monoclinic cesium lanthanum neptunium selenide (Cs₃LaNp₂Se₆) [C2/m, #12] by r2SCAN+rVV10 => total magnetic moment per atom 0.7 μB/atom